Simulation summary

| Crystal | System | Functional | Remark | Result |
|---|---|---|---|---|
| gas-phase ion-pair formation e⁻ + CrO2HEt → CrO2H⁻ + C2H5⁺ + e⁻ | - | B2GP-PLYP-D3(BJ)//ωB97X-D3(BJ) | not checked against measurements; the double hybrid and the other functionals disagree | thermochemical threshold energy at 0 K 8.82 eV |
| clean ruthenium (0001) versus OH-terminated amorphous SiO2 (4.1 OH/nm²) | initial uptake of (2,4-dimethylpentadienyl)(ethylcyclopentadienyl)ruthenium after the inhibitor butanal (100 Pa; a full layer wherever it stays), precursor at 10 Pa | transition-state theory on optB88-vdW//r2SCAN+rVV10 (no better than guessing on published processes) | r2SCAN+rVV10 missed its lab check on sticking probabilities; first steps on ideal surfaces, not a film's selectivity; one patch of a glass that a learned potential made; the slab has a lower form; this approach missed its lab check on selectivity; uptake on Ru(0001) may be too high; uptake on SiO2 is rough | log10 of the uptake rate on Ru(0001) over that on SiO2 (250 °C) -4.8; log10 of the uptake rate on Ru(0001) over that on SiO2 (350 °C) -5.0 |
| [Ni(C3H5O3)(H2O)4]⁺ dissolved in water | octahedral, triplet, ligand bound by 1 alcohol OH and 1 carboxyl O, protonated at coordinated alcohol O; ligand, in any protonation state: L-lactate | ωB97M-V/SMD//B3LYP-D4 with no outer waters | - | intrinsic atomic orbital charge on Ni 1.40 e; intrinsic atomic orbital charge on the L-lactate ligand -0.77 e; mean intrinsic atomic orbital charge per water ligand 0.09 e; intrinsic atomic orbital charge on the most positive H 0.436 e; spin population on Ni 1.78 |
| bare TiN(100) | reaction MoOF4 → MoOF3* + F* at a full inhibitor layer of acetylacetone (enol) (bound by Hacac → C5H7O2* + ½ H2; 3.4 per nm²), 1.78 nm² cell | r2SCAN+rVV10 | - | reacting Mo-F distance at the transition state 2.59 Å; reacting F-Ti distance at the transition state 1.98 Å |